DFT-r2SCAN gives Ag$_{2}$HgGeSSe$_{3}$ (#8) ((001) biaxial strain, ε = +0.5%) an energy relative to the unstrained cell of 0.165 meV/atom and a mean in-plane stress, positive in tension of 0.212 GPa. DFT-PBEsol predicts that Ca2CdO6S (R-3, no. 148) has a lowest optical phonon at the zone centre (negative if imaginary) of 137.6 cm⁻¹, a mean electronic relative permittivity of 4.348, a long-wavelength refractive index (mean over directions) of 2.085 and a birefringence (extraordinary less ordinary index) of -0.052.